Q: What does PBEsol give for a (10-10) slab of IrCo3Ru2 (P-3m1) (film 4.5 angstroms in thickness)?
A: The mean distance to the nearest neighbour is 2.426 Å, the distance between the film's outermost nuclei is 3.457 Å and the shortest distance between two atoms is 2.352 Å.

Q: What does LDA give for a (11-20) slab of HfWN2 (P-6m2) (film 5.8 angstroms in thickness)?
A: The mean distance to the nearest neighbour is 2.066 Å, the distance between the film's outermost nuclei is 4.467 Å and the shortest distance between two atoms is 1.982 Å.

Task: estimate the PBE result for a (11-20) slab of hexagonal LuSi2 (film 8.2 angstroms in thickness).
Answer: mean distance to the nearest neighbour 2.539 Å, distance between the film's outermost nuclei 6.263 Å and shortest distance between two atoms 2.322 Å

Task: estimate the PBE result for a (100) slab of Si3CGe2 (I-4m2) (film 7.3 angstroms in thickness).
Answer: mean distance to the nearest neighbour 2.154 Å, distance between the film's outermost nuclei 6.394 Å and shortest distance between two atoms 1.855 Å

Q: What does PBEsol give for the (001) surface of perovskite BaZrS3 (Pnma) (3.5 Å film)?
A: The mean distance to the nearest neighbour is 2.564 Å, the distance between the film's outermost nuclei is 2.116 Å and the shortest distance between two atoms is 2.408 Å.

Q: What does PBE give for a slab model of the (10-10) surface of NaHg2 (~14 Å thick, outermost Hg replaced by In)?
A: The mean distance to the nearest neighbour is 3.101 Å, the height between the outermost atoms is 12.17 Å and the distance from a replaced site to the nearest atom of the rest of the film is 2.976 Å.

Task: estimate the PBE+D3(BJ) result for a sheet of TiMoS4 (Cm) (2 layers).
Answer: mean distance to the nearest neighbour 2.401 Å, height between the outermost atoms 8.937 Å and mean spacing of the layers 5.846 Å

Q: What does r2SCAN give for the (110) surface of CuSi2N3 (Cmc21) (9.5 Å film)?
A: The mean distance to the nearest neighbour is 1.731 Å, the distance between the film's outermost nuclei is 8.207 Å and the shortest distance between two atoms is 1.648 Å.

Task: estimate the PBE result for a (100) slab of TaVN2 (Imm2) (film 5.8 angstroms in thickness).
Answer: mean distance to the nearest neighbour 2.028 Å, distance between the film's outermost nuclei 4.213 Å and shortest distance between two atoms 1.968 Å

Q: What does PBEsol give for a (110) slab of Cu3Zn (Pmmm) (film 6.3 angstroms in thickness)?
A: The mean distance to the nearest neighbour is 2.525 Å, the distance between the film's outermost nuclei is 4.527 Å and the shortest distance between two atoms is 2.514 Å.

Q: What does PBEsol give for a (11-20) slab of RuCuAl4 (R-3m) (film 4.1 angstroms in thickness)?
A: The mean distance to the nearest neighbour is 2.440 Å, the distance between the film's outermost nuclei is 2.131 Å and the shortest distance between two atoms is 2.402 Å.

Task: estimate the PBE+D3(BJ) result for a nanosheet of Bi2InSbTe6 (Pm) (1-layer slab).
Answer: mean distance to the nearest neighbour 3.002 Å, height between the outermost atoms 7.433 Å, lattice constant a 4.293 Å and lattice constant b 7.437 Å

Q: What does PBEsol give for a (11-20) slab of ordered AlAs0.5Sb0.5 (P3m1) (film 8.4 angstroms in thickness)?
A: The mean distance to the nearest neighbour is 2.491 Å, the distance between the film's outermost nuclei is 7.226 Å and the shortest distance between two atoms is 2.419 Å.

Task: estimate the PBEsol result for the (110) surface of BaCaSi4 (C2221) (13.0 Å film).
Answer: mean distance to the nearest neighbour 2.624 Å, distance between the film's outermost nuclei 11.42 Å and shortest distance between two atoms 2.335 Å

Task: estimate the PBEsol result for a (110) slab of NaCl-type NaI (film 6.8 angstroms in thickness).
Answer: mean distance to the nearest neighbour 3.143 Å, distance between the film's outermost nuclei 4.572 Å and shortest distance between two atoms 3.087 Å

Q: What does PBEsol give for a (100) slab of Ti5NbN6 (C2/m) (film 19.1 angstroms in thickness)?
A: The mean distance to the nearest neighbour is 2.079 Å, the distance between the film's outermost nuclei is 17.19 Å and the shortest distance between two atoms is 1.999 Å.

Q: What does PBE+D3(BJ) give for a sheet of AsSbSe2Te (R3m) (1 layer)?
A: The mean distance to the nearest neighbour is 2.772 Å, the height between the outermost atoms is 6.970 Å and the lattice constant a is 3.955 Å.

Task: estimate the PBE result for a (010) slab of CoNiGeSi (Pmc2_1) (film 17.7 angstroms in thickness).
Answer: mean distance to the nearest neighbour 2.297 Å, distance between the film's outermost nuclei 16.36 Å and shortest distance between two atoms 2.241 Å

Task: estimate the PBEsol result for a (110) slab of rock-salt ZrN (Fm-3m) (film 6.4 angstroms in thickness).
Answer: mean distance to the nearest neighbour 2.167 Å, distance between the film's outermost nuclei 4.668 Å and shortest distance between two atoms 2.146 Å

Q: What does PBE give for a (11-20) slab of hexagonal Li3P (P6_3/mmc) (film 4.2 angstroms in thickness)?
A: The mean distance to the nearest neighbour is 2.421 Å, the distance between the film's outermost nuclei is 2.551 Å and the shortest distance between two atoms is 2.358 Å.

Task: estimate the r2SCAN result for a nanosheet of Mg4CaZnCl12.
Answer: mean distance to the nearest neighbour 2.503 Å, height between the outermost atoms 2.825 Å, lattice constant a 7.381 Å, lattice constant b 9.752 Å, mean distance from Ca to its 6 nearest neighbours 2.690 Å and mean distance from Zn to its 6 nearest neighbours 2.488 Å

Task: estimate the PBE result for a (11-20) slab of B2NP (R3m) (film 5.8 angstroms in thickness).
Answer: mean distance to the nearest neighbour 1.577 Å, distance between the film's outermost nuclei 5.480 Å and shortest distance between two atoms 1.436 Å

Q: What does PBE give for a (110) slab of VMnN (I4_1md) (film 5.6 angstroms in thickness)?
A: The mean distance to the nearest neighbour is 1.858 Å, the distance between the film's outermost nuclei is 4.328 Å and the shortest distance between two atoms is 1.788 Å.

Q: What does PBE+D3(BJ) give for a sheet of NbW2S5Se (Cm) (1 layer)?
A: The mean distance to the nearest neighbour is 2.428 Å, the height between the outermost atoms is 3.304 Å, the lattice constant a is 3.243 Å and the lattice constant b is 16.86 Å.

Task: estimate the r2SCAN result for the (001) surface of BaMoS4 (I41/a) (12.2 Å film).
Answer: mean distance to the nearest neighbour 2.355 Å, distance between the film's outermost nuclei 10.73 Å and shortest distance between two atoms 2.179 Å

Q: What does PBEsol give for a (100) slab of ScTaB2 (Pmn2_1) (film 9.4 angstroms in thickness)?
A: The mean distance to the nearest neighbour is 2.070 Å, the distance between the film's outermost nuclei is 8.268 Å and the shortest distance between two atoms is 1.736 Å.

Task: estimate the PBEsol result for the (100) surface of WIrO4 (P-421m) (6.9 Å film).
Answer: mean distance to the nearest neighbour 1.895 Å, distance between the film's outermost nuclei 6.737 Å and shortest distance between two atoms 1.815 Å

Task: estimate the r2SCAN result for a (11-20) slab of ordered Mg0.5Hg0.5Se0.5Te0.5 (R3m) (film 4.4 angstroms in thickness).
Answer: mean distance to the nearest neighbour 2.595 Å, distance between the film's outermost nuclei 3.095 Å and shortest distance between two atoms 2.491 Å

Task: estimate the PBE result for a (100) slab of Ga2S2Te (I4_1md) (film 7.2 angstroms in thickness).
Answer: mean distance to the nearest neighbour 2.415 Å, distance between the film's outermost nuclei 7.820 Å and shortest distance between two atoms 2.307 Å

Task: estimate the rev-vdW-DF2 result for a nanosheet of ScGe2SbS5 (P3m1) (1-layer slab).
Answer: mean distance to the nearest neighbour 2.639 Å, height between the outermost atoms 12.48 Å and lattice constant a 3.814 Å

Q: What does PBE give for a (001) slab of TiGe2O6 (C2) (film 5.9 angstroms in thickness)?
A: The mean distance to the nearest neighbour is 1.715 Å, the distance between the film's outermost nuclei is 4.656 Å and the shortest distance between two atoms is 1.646 Å.

Q: What does PBE give for a (11-20) slab of ScNbC2 (R-3m) (film 9.6 angstroms in thickness)?
A: The mean distance to the nearest neighbour is 2.132 Å, the distance between the film's outermost nuclei is 7.941 Å and the shortest distance between two atoms is 2.043 Å.